| crystal | space group | case | functional | remark | result |
|---|---|---|---|---|---|
| B2S2O9 | C2 | +1.5% biaxial strain in the (001) plane | r2SCAN+rVV10 | - | direction-averaged hole mass mh (harmonic mean) 2.729 m_e |
| NaLaTi2O6 (sodium lanthanum titanate) | R3, no. 146 | - | r²SCAN | - | direction-averaged hole mass mh (harmonic mean) 2.476 m_e |
| Cs2N3Br | P4/mbm, no. 127 | - | r²SCAN | doubtful | direction-averaged hole mass mh (harmonic mean) 3.307 m_e |
| Sr3NiO4 | Pm-3m, no. 221 | on the lattice of Sr3PbO4 | TASK | - | direction-averaged hole mass mh (harmonic mean) 1.153 m_e; largest atomic spin magnetic moment 1.692 μ_B |
| GaAl5SbAs5 | Pmm2, no. 25 | +3% shear strain between [100] and [010] | PBEsol | - | direction-averaged hole mass mh (harmonic mean) 0.212 m_e; E_strain 1.769 meV per atom; shearing stress 0.791 GPa |
| Pb5S2SeTe2 | I4mm, no. 107 | +1.6% biaxial strain in the (110) plane | r²SCAN | - | direction-averaged hole mass mh (harmonic mean) 0.344 m_e; E_strain 4.392 meV per atom; average of the two in-plane principal stresses (tension taken as positive) 1.380 GPa |
| Sn2GeSiO8 | I-4, no. 82 | on the lattice of Ti2GeSiO8 | r²SCAN | doubtful | direction-averaged hole mass mh (harmonic mean) 7.608 m_e |
| K5AgO2Po | P4/mmm, no. 123 | - | r²SCAN | - | direction-averaged hole mass mh (harmonic mean) 1.618 m_e; VRH shear modulus G 10.89 GPa; Young's modulus (Voigt–Reuss–Hill average) 28.27 GPa; c11 42.35 GPa; c12 9.09 GPa |
| C18H16O4S2 | P21/c | at 2 GPa | r2SCAN+D4 | - | direction-averaged hole mass mh (harmonic mean) 2.706 m_e |
| Rb2CaF2I2 | I4/mmm | - | PBEsol | - | direction-averaged hole mass mh (harmonic mean) 0.926 m_e; VRH shear modulus G 12.99 GPa; Young's modulus (Voigt–Reuss–Hill average) 32.10 GPa; c11 48.09 GPa; c12 27.35 GPa |
| dimorphite (tetraarsenic trisulfide) | - | - | N12 | - | direction-averaged hole mass mh (harmonic mean) 1.785 m_e |
| CsYCdCl6 | P312 | - | r²SCAN | doubtful | direction-averaged hole mass mh (harmonic mean) 7.634 m_e |
| Sr2AlNbO6 (strontium aluminum niobate) | C2/m, no. 12 | - | PBEsol | doubtful | direction-averaged hole mass mh (harmonic mean) 1.258 m_e |
| Li2MgCl4 | Cmmm, no. 65 | on the lattice of Li2MgBr4 | r²SCAN | doubtful | direction-averaged hole mass mh (harmonic mean) 2.770 m_e |
| CsScH2P2O8 | P2_1/c, no. 14 | +3% uniaxial strain along [100] | r²SCAN | doubtful | direction-averaged hole mass mh (harmonic mean) 4.098 m_e |
| YGa3Al2N6 | C222 | - | mBJ | - | direction-averaged hole mass mh (harmonic mean) 2.140 m_e |
| InS | Pnnm | +4.5% shear strain between [010] and [001] | mBEEF | - | direction-averaged hole mass mh (harmonic mean) 0.594 m_e |
| C50H56F4N4S2 | P-1 | - | HSE06+D3(BJ) | doubtful | direction-averaged hole mass mh (harmonic mean) 3.552 m_e |
| PbZn3Te4 | R3m, no. 160 | - | PBEsol | - | direction-averaged hole mass mh (harmonic mean) 0.412 m_e |
| Mg2HgZnSe4 | R3m, no. 160 | - | HLE17 | - | direction-averaged hole mass mh (harmonic mean) 0.436 m_e |
| double perovskite La2ZnPtO6 | - | - | vdW-DF-cx | - | direction-averaged hole mass mh (harmonic mean) 1.798 m_e |
| KInI3 | R3, no. 146 | - | LDA | doubtful: the gap is so narrow that the bands may be inverted | direction-averaged hole mass mh (harmonic mean) 0.680 m_e |
| K2Au2HfTe4 | C222, no. 21 | - | r²SCAN | - | direction-averaged hole mass mh (harmonic mean) 0.572 m_e; median optical excitation energy 3.651 eV |
| BeTe | F-43m | -0.8% biaxial strain in the (111) plane | LDA+SOC | - | direction-averaged hole mass mh (harmonic mean) 0.261 m_e |
| CB4Cl6O | R3m, no. 160 | at 0.5 GPa | r2SCAN+D3(BJ) | doubtful | direction-averaged hole mass mh (harmonic mean) 5.840 m_e |
| K3MnCl5 | I4/mcm, no. 140 | - | PBEsol | doubtful | direction-averaged hole mass mh (harmonic mean) 3.398 m_e |
| PbSrPBr | R3m | +1.5% uniaxial strain along [1-100], other dimensions held | rev-vdW-DF2 | - | direction-averaged hole mass mh (harmonic mean) 0.737 m_e; E_strain 1.192 meV per atom; σ_uniaxial (tensile > 0) 0.892 GPa |
| ZnHg2S2Se | C2, no. 5 | - | AK13 | - | direction-averaged hole mass mh (harmonic mean) 1.140 m_e |
| PbH3BrClF | Pnma | - | rVV10 | - | direction-averaged hole mass mh (harmonic mean) 2.575 m_e; VRH shear modulus G 3.46 GPa; Young's modulus (Voigt–Reuss–Hill average) 9.00 GPa; Voigt-Reuss-Hill Poisson ratio ν_VRH 0.302 |
| BaSr2Sc2O6 | I4/mmm, no. 139 | - | r²SCAN | - | direction-averaged hole mass mh (harmonic mean) 1.367 m_e |
| C4Br4S3 | P-1, no. 2 | +1.5% biaxial strain in the (010) plane, other dimensions held | rVV10 | - | direction-averaged hole mass mh (harmonic mean) 2.643 m_e; E_strain 0.999 meV per atom; average of the two in-plane principal stresses (tension taken as positive) 0.452 GPa |
| SeO3 (selenium trioxide) | Cmcm, no. 63 | at 1 GPa | HSE06+D3 | doubtful | direction-averaged hole mass mh (harmonic mean) 3.135 m_e |